Calculated properties

RPA, on RPBE's structures gives Ni2As(001) in P4/nmm (sites: 2) an adsorption energy of CO in the random phase approximation of -1.18 eV.
DFT (r2SCAN) predicts that MgGeV2O8(010) in P1 has a surface formation energy of 0.70 J m-2.